Calculated properties

We ran DFT-PBEsol on NbRh(001) surface (space group #51) (4.8 Å thin film) and found that its WF is 4.36 eV.